Computed values

DFT (r2SCAN) predicts that Sc4Mg3Cu (Im-3m, No. 229) has a D_calc of 3.07 g/cm³, a decomposition energy (negative if stable) of 74 meV per atom, an atomization energy per atom of 3.17 eV/atom and a DOS at the Fermi level of 0.56 per eV per atom.